DFT results

compound	space group	functional	E_form [eV atom⁻¹]
intermetallic ZrMoGa3	P-1	r²SCAN	-0.37
Y2ZnAs2Se	P3m1	r2SCAN+rVV10	-1.49
intermetallic Ca2MoCu	Pmma	r²SCAN	0.01
orthorhombic perovskite NaVF3	-	r2SCAN+U	-3.01
intermetallic Mn3Ni	I4/mmm	r²SCAN	-0.13
indium gallium aluminum oxide InGa2AlO6	R3	r2SCAN+rVV10	-2.35
Nb4Mn4Fe9Os3Ge4	R3	r2SCAN+rVV10	-0.18
titanium cobalt phosphide Ti2Co12P7	P-6	r²SCAN	-0.65